DFT results

SnPdSr2 in Amm2 by r²SCAN => first-neighbor distance r(Pd–Sn) 2.67 angstrom, first-neighbor distance r(Sr–Pd) 3.28 angstrom, first-neighbor distance r(Sr–Sn) 3.29 angstrom
AuYSe2 in Ama2 by r²SCAN => first-neighbor distance r(Au–Se) 2.50 angstrom, first-neighbor distance r(Y–Se) 2.81 angstrom
Zn4ScGd in P6/mmm by r²SCAN => smallest zinc–zinc separation d_min 2.51 angstrom, first-neighbor distance r(Sc–Zn) 2.91 angstrom, first-neighbor distance r(Gd–Zn) 3.20 angstrom
Zr4CoNi3 in Pmm2 by r²SCAN => smallest nickel–nickel separation d_min 2.61 angstrom, first-neighbor distance r(Zr–Co) 2.65 angstrom, first-neighbor distance r(Zr–Ni) 2.65 angstrom